Computed values

RPBE ΔSCF on r²SCAN+rVV10 geometries run on clean (0001) surface of cobalt, surface Co atom (bonded to 9 Co, and to C of the adsorbate; level with the adsorbate-free surface's top heavy atom) beside intact adsorbed RuCp2, areal coverage of 1.19 per square nanometer (remark: its lab check passed, but had no case like this; partly dissociated, with a bond stretched by over 18%; its calibration, in a metal, may not carry over; at best metastable, as a reacted form is lower; about the mean of a spin-split line) finished: E_B(Co 2p3/2) (E_F = 0, calibrated to one experimental line) = 778.09 eV